Computed values

GeSiO$_4$ (C2, no. 5), -0.75% [100] uniaxial strain; PBE; m$_e$*: 0.60 m0
baddeleyite-type NbNO (P2$_1$/c, no. 14), ε$_{biax}$ = +1.5% in the (001) plane; PBEsol; m$_e$*: 1.10 m0
m-zirconia; AM05; m$_e$*: 1.32 m0
GeBi$_2$S$_2$Te$_2$ (R3m, no. 160); rVV10; m$_e$*: 0.17 m0
magnesium zinc oxide MgZn$_2$O$_3$ (P6$_3$mc, no. 186), ε$_{biax}$ = +1% in the (10$\bar{1}$0) plane; PBE (remark: doubtful: the differences between the cells may be largely numerical noise or rounding); m$_e$*: 0.21 m0
Na$_2$In$_2$GeS$_6$ (Cc, no. 9), +2.25% [100] uniaxial strain; PBE; m$_e$*: 0.29 m0
Ga$_2$Al$_2$PAs$_3$ (P$\bar{4}$m2, no. 115), ε$_{biax}$ = +0.5% in the (001) plane; PBEsol; m$_e$*: 0.13 m0
magnesium zinc selenide MgZnSe$_2$ (R$\bar{3}$m, no. 166), ε = +2% along [0001], all other strain components zero; PBEsol; m$_e$*: 0.20 m0
In8TeSSe6 (R3m), -3% biaxial strain in (0001), no Poisson relaxation; PBE+D3(BJ); m$_e$*: 0.10 m0
Ga$_4$PAs$_3$ (Pc, no. 7); r²SCAN+rVV10; m$_e$*: 0.08 m0 [experiment: GaP0.25As0.75 (alloy, F-43m): electron mass 0.15 m_e (5.7e+18 carriers per cm³, 300 K, n-type, reflectivity and Faraday rotation)]
MgSnZn2O4 (P-42m); PBEsol; m$_e$*: 0.41 m0
lead niobium oxide Pb$_3$Nb$_2$O$_8$ (C2, no. 5); PBE (remark: doubtful); m$_e$*: 1.10 m0
Ga$_8$TeSe$_7$ (P3m1, no. 156), ε$_{biax}$ = -2.4% in the (0001) plane; PBE+D3(BJ); m$_e$*: 0.34 m0
Ga2Al3Sb5 (Imm2), -1.5% biaxial strain in the (100) plane; LDA; m$_e$*: 0.15 m0
lithium tantalum niobium oxide Li$_2$TaNbO$_6$ (R$\bar{3}$, no. 148), +4.5% (0001) biaxial strain, out-of-plane dimension fixed; PBE (remark: doubtful); m$_e$*: 0.57 m0
LiCuIn2Te4 (I-4), +3% biaxial strain in the (001) plane; PBE; m$_e$*: 0.09 m0